Computed values

| crystal | space group | system | functional | remark | three-axis average of the transverse orbital MR at a field-mean free path product of 100 T nm [%] | three-axis average of the transverse orbital MR at a field-mean free path product of 1000 T nm [%] | relative resistivity change from orbital motion in a longitudinal magnetic field, averaged over three axes at Bℓ = 100 T nm [%] | relative resistivity change from orbital motion in a longitudinal magnetic field, averaged over three axes at Bℓ = 1000 T nm [%] |
|---|---|---|---|---|---|---|---|---|
| Ir4Si5 | P21/m | r2SCAN structure, axes b < a < c | r2SCAN with spin–orbit coupling + Boltzmann transport with a constant mean free path | not checked against measurements | 0.86 | 31 | 0.24 | 8.4 |
| L12 Pt3Ga | Pm-3m | r2SCAN structure | r2SCAN + Boltzmann transport with a constant mean free path | not checked against measurements; the lattice has imaginary phonons at 295 K in one or more functionals | 0.85 | 32 | 0.78 | 28 |
| KZrS$_{2}$ | R$\bar{3}$m | r2SCAN structure | r2SCAN + Boltzmann transport with a constant mean free path | not checked against measurements; the lattice has imaginary phonons at 295 K in one or more functionals | 0.28 | 19 | 0.087 | 6.4 |
| Cu$_{3}$SbS$_{4}$ | Pmn2$_{1}$ | r2SCAN structure, axes c < b < a | r2SCAN + Boltzmann transport with a constant mean free path | not checked against measurements; its Fermi surface is small, so slight doping could change this greatly; it has a gap, or nearly one, in some functional, so may be no metal | 5.5 | 220 | 0.42 | 1.8 |
| Li$_{2}$PtIn | F$\bar{4}$3m | r2SCAN structure | LAK + Boltzmann transport with a constant mean free path | not checked against measurements | 0.37 | 17 | 0.20 | 6.9 |
| Pd$_{3}$Ga$_{7}$ | Im$\bar{3}$m | r2SCAN structure | r2SCAN with spin–orbit coupling + Boltzmann transport with a constant mean free path | not checked against measurements | 3.4 | 64 | 2.3 | 36 |
| LiLaGe$_{2}$ | Pnma | r2SCAN structure, axes b < a < c | HSE06 + Boltzmann transport with a constant mean free path | not checked against measurements | 2.1 | 62 | 0.78 | 16 |
| Ni5Ga3 | Cmmm | r2SCAN structure, axes c < a < b | PBEsol + Boltzmann transport with a constant mean free path | not checked against measurements | 1.3 | 31 | 0.51 | 13 |
| tetragonal BaNi$_{2}$P$_{4}$ | - | r2SCAN structure | PBEsol + Boltzmann transport with a constant mean free path | not checked against measurements | 2.5 | 63 | 0.98 | 15 |
| Chevrel-phase Mo$_{3}$S$_{4}$ | - | r2SCAN structure | HSE06 + Boltzmann transport with a constant mean free path | not checked against measurements | 2.6 | 70 | 1.3 | 29 |
| MgIn$_{3}$ | Pm$\bar{3}$m | r2SCAN structure | LAK + Boltzmann transport with a constant mean free path | not checked against measurements | 1.6 | 42 | 0.83 | 15 |
| Ti2Ni-type Hf$_{2}$Co | - | r2SCAN structure | PBEsol + Boltzmann transport with a constant mean free path | not checked against measurements | 2.3 | 51 | 0.43 | 5.1 |